Calculated properties

HSE06 gives V<sub>Pd</sub>[0] in RbPdCuF<sub>5</sub> [No. 74] (periodic cell with 32 atoms) a D(E) averaged from about 0.4 eV below to about 0.4 eV above E<sub>F</sub> of 0.016 states/eV per atom, a net spin magnetisation per cell of 4 μ_B and a highest spin magnetic moment among all atomic sites of 0.870 μ_B.
MGGAC predicts that a 2D sheet of RuI<sub>3</sub> [No. 162] (layer count 2) has a D(E) averaged from about 0.2 eV below to about 0.2 eV above E<sub>F</sub> of 0.607 states/eV per atom, a spin polarization near E<sub>F</sub> of -97.88 % and a highest spin magnetic moment among all atomic sites of 0.666 μ_B.
MACE-MPA-0+D3(BJ) (machine-learned potential) predicts that a neutral Lu vacancy in Lu2Ge2O7 [C2/m] (33-atom cell, from the pure elements) has a formation enthalpy of 14.83 eV.
LDA gives a (11-20)-oriented surface of ZrCuGa [No. 187] (thickness t = 10.4 Å) a work function Φ of 4.26 eV.